Simulation summary

[RPBE//rev-vdW-DF2] SiH2OC(CH3)(CHC(CH3)(O))* → SiHOC(CH3)(CHC(CH3)(O))* + H* on Ru(0001) (remark: not checked against measurements): reaction energy for separately adsorbed reactants and products = -0.09 eV
[rev-vdW-DF2] gaseous Mo2F8O2, the dimer of MoOF4, from the crystal with space group P21/c, 8 formula units per primitive cell: total dipole moment = 0.00 D, lowest harmonic frequency ω_min = 67 cm⁻¹
[ωB97M-V//r2SCAN+rVV10] fluorinated α-Al2O3(0001), with 15.3 F per nm², reaction Al* + 3 F* + SiH4(g) → Al vacancy + AlHF2(g) + SiH3F(g) at a top Al atom (originally bonded to 3 O and 3 F), 1.37 nm² cell (remark: r2SCAN+rVV10 missed its lab check on which materials etch): total reaction energy per atom removed = 5.08 eV
[r2SCAN ΔSCF] zinc-blende Si0.5Ge0.5, interstitial B, an ordered alloy, charge -1, atom: Si with 1 B at 2.01 Å and 3 Ge at 2.40 to 2.45 Å, 2.0 Å from the defect (remark: such values missed their lab check; one k-point can split like atoms by about 0.3 eV; the frozen core may make Si's shifts 10 to 20% too large): Si 2p BE shift vs. pristine crystal = -0.30 eV, initial-state contribution to the Si 2p core-level shift relative to the perfect crystal = -0.34 eV, final-state contribution to the Si 2p core-level shift relative to the perfect crystal = 0.04 eV
[DFT (r2SCAN)] interstitial O at the Σ3 (112)[1-10] symmetric tilt grain boundary in CsCl-type RuAl, 4.59 solute atoms per nm²: smallest distance between an oxygen atom and any aluminum atom = 1.80 Å, smallest distance between an oxygen atom and any ruthenium atom = 2.14 Å, O solute Bader net charge = -1.50 e, extra boundary-normal displacement of the grains compared with the clean boundary (positive = expansion) = 0.20 Å
[rev-vdW-DF2] the reaction AlH(CH3)2Br* → AlH(CH3)Br* + CH3* on Al-terminated Al3Ti(110) (remark: the saddle is mainly another motion than the bond's breaking): Al-C bond length in the transition state (breaking bond) = 2.04 Å, imaginary frequency of the transition state (magnitude, rigid slab) = 47 cm⁻¹, net adsorbate charge at the transition state from Bader analysis = -1.26 e, ΔE_ZPE‡ for the forward reaction = -0.03 eV
[ωB97M-V//PBE0-D3(BJ)] gas-phase reaction P(vinyl)3 → PH(vinyl)2 + C2H2 (remark: not checked against measurements): enthalpy of activation at 298 K (one step) = 292.9 kJ/mol, ΔG‡ (298 K, 1 bar), one step = 294 kJ/mol, ΔG‡ (500 K, 1 bar), one step = 295 kJ/mol, ΔG‡ (700 K, 1 bar), one step = 296 kJ/mol
[DFT (r2SCAN)] InAs (indium monoarsenide) (P63mc), slip by 1/3[-12-10] on (10-10), glide plane in the 2.49 Å interlayer gap (remark: not checked against measurements): unstable SFE with out-of-plane relaxation only = 865 mJ/m², fractional slip displacement at the energy maximum, relaxed only along the plane normal = 0.5, τ_max (relaxed only along the normal) = 6.58 GPa
[transition-state theory on HSE06-D3(BJ)//r2SCAN+rVV10] (101)-oriented alpha-cristobalite SiO2 with a silanol number of 4.9 OH/nm2 (all single silanols), reaction O-SiH3* + H → O-SiH2* + H2 (hydrogen abstraction by a radical; following O-H* + SiH3(NiPr2) → O-SiH3* + HNiPr2; the grafted Si is bonded to one O of the surface), in-plane supercell area of 1.63 nm² (remark: not checked against measurements): log10 of the number of barrier crossings per second per free site from the gas at 1 Torr and 100 °C = 5.4, log10 of the number of barrier crossings per second per free site from the gas at 1 Torr and 200 °C = 5.5, log10 of the number of barrier crossings per second per free site from the gas at 1 Torr and 300 °C = 5.5, log10 of the number of barrier crossings per second per free site from the gas at 1 Torr and 400 °C = 5.5
[LAK on r2SCAN geometries] amorphous multicomponent oxide with In, Ga and Zn cations in a mole ratio of 1:1:2, O atom (of a hydroxyl; neighbours Zn at 1.97 Å (which has 4 O), Zn at 2.05 Å (4 O), In at 2.31 Å (5 O); H at 0.986 Å; 0.99 Å from the defect) at interstitial H (charge -1; as a hydroxyl; nearest metals Zn at 2.4 Å, Zn at 2.4 Å, Zn at 2.5 Å, Ga at 2.8 Å and In at 3.0 Å) (remark: such values missed their lab check; a learned potential made the glass; it may ionize in a larger cell; metals trap two of the electrons, and in HSE06 such forms are almost never as stable as charge +1): ¹⁷O quadrupole coupling constant (C_Q) = -5.73 MHz, quadrupolar asymmetry parameter ηQ = 0.40
[r2SCAN+rVV10] single Mo adatom at an Ag-substituted close-packed step of Mo(110), with every second edge atom replaced by Ag (remark: this method missed its lab check on metal adatoms; the adatom is metastable, as it's lower once it enters or rearranges the surface; the slab's magnetism may be an artefact; the added element's arrangement is assumed): adsorption energy at the step foot, relative to the free atom (negative = bound) = -5.472 eV
[rev-vdW-DF2//r2SCAN+rVV10] In(acac)3 adsorbed on fluorinated bixbyite In2O3(111), with 10.1 F per nm², coverage 0.56 × 10¹⁴ cm⁻², molecular state (remark: not checked against measurements; partly dissociated, with a bond stretched by over 18%; one of several forms of this termination): adsorption energy (negative if bound) = -1.85 eV
[rev-vdW-DF2] F/C49-TiSi2(021) (atomic adlayer, Si-terminated substrate, a < c < b), in-plane cell area 1.36 nm² (remark: the surface itself rearranges; lies above a mixture of thinner and denser layers in rev-vdW-DF2; may be far too high, as forms that rebuild the surface were set aside): electron work function at a surface coverage of 14.7 nm⁻² = 6.51 eV, layer-averaged Bader charge of the adsorbates at a surface density of 14.7 nm⁻² = -0.84 e
[PBEsol + Landauer transport] fcc Cu(111)/CrB-type ZrAl(001) interface, listed bottom to top, common cell with 20:6 surface unit cells, peak strain 1.1%, successive crystals' close-packed directions rotated 2° (remark: the same calculation in r2SCAN missed its lab check on sharp joins of pure metals; an idealized interface): specific resistance = 2.27 fΩ m², average reflection probability R for electrons incident from the lower Cu side = 77.1 %, mean electron reflection probability, upper ZrAl side = 38.8 %, areal Landauer conductance = 0.2555 ×10¹⁵ S/m²
[r2SCAN+rVV10] amorphous SiBCN with 8 at.% H (Si28B24N54C8H10 model), one NH3 molecule, site of lowest insertion energy in one supercell, nearest atom of the unperturbed glass 2.45 Å from its center, tightest contact H–N 1.75 Å, thermal motion neglected (remark: the glass is a bond-switching model; for the intact gas, which may also react with the glass): q_Bader(molecule) = -0.04 e, greatest distance between bonded atoms of the molecule = 1.058 Å, largest single-atom displacement of the glass network = 0.53 Å, energy cost of deforming the glass = 0.68 eV
[ωB97M(2)//PBE0-D3(BJ)] the gas-phase reaction InEt3 + HF → InEt2F + C2H6 (remark: not checked against measurements): reaction enthalpy at 298 K = -126.6 kJ/mol